First-principles data

formula & space group & system & method & EA [eV] \\
\hline
trigonal ZnHfN$_{2}$(11$\bar{2}$0) surface & #156 & ZnHfN$_{2}$ termination above ZnHfN$_{2}$, from the bulk band edges & r2SCAN meta-GGA & 1.67 \\
monoclinic CdZnSe$_{2}$(11$\bar{3}$) surface & #8 & CdZnSe$_{2}$ termination above CdZnSe$_{2}$, from the bulk band edges & r2SCAN+rVV10 & 4.63 \\
alpha-NaNH$_{2}$(101) surface & - & H termination above Na, from the bulk band edges & HSE06 hybrid DFT & 1.56 \\
orthorhombic Zr$_{6}$O$_{11}$(100) surface & #25 & Zr$_{2}$O$_{4}$ (out of Zr$_{3}$O$_{6}$) termination above Zr$_{3}$O$_{5}$, from the bulk band edges & HSE06 hybrid DFT & 1.96 \\